Cd₂SeTe(001)–Ti interface; r2SCAN with HSE06 band edges (remark: this method failed a lab check: a barrier's change between two contacts on one III–V crystal; this method failed a lab check: a barrier's change between two nitrides or other such compounds on Si or Ge); n-type barrier height -0.09 eV; p-type barrier height 1.18 eV